DFT results

rMS-RPBEl predicts that Sc5Au4In [P4/mmm] has a calculated band gap Eg of 0.00 eV.
HSE06 predicts that Mo3Sb2V3(10-10) surface [R32] (slab thickness = 4.1 Å) has a work function φ of 4.08 eV.
r2SCAN predicts that Al5Co2Cu2Ru [Amm2] has a net magnetic moment μ of 0.20 μ_B/atom.
r2SCAN+SOC predicts that Au4Pd3Y(100) surface [Immm] (slab thickness = 7.9 Å) has a work function φ of 4.48 eV.
r2SCAN predicts that substitutional aluminum on the niobium site (AlNb) in HfNbTe4 [P-3m1] (1 in every 4 substituted) has a DOS within ~0.4 eV of EF of 0.390 states/eV per atom.
HSEsol predicts that Ca4NSn2(001) surface [I41/amd] (slab thickness = 7.2 Å) (remark: doubtful: it includes the strain energy of another functional's geometry) has an E_surf of 0.69 J/m².
r2SCAN predicts that substitutional indium on the silicon site (InSi) in hexagonal Nb5Si3 (1 in every 12 substituted) has a substitution energy of 2.21 eV.
optB88-vdW gives P substituting for Sn (site 1 of 2) in CsRbMgSn [Amm2] (1 in 8) a calculated energy separation between the highest filled and lowest empty states of 0.000 eV.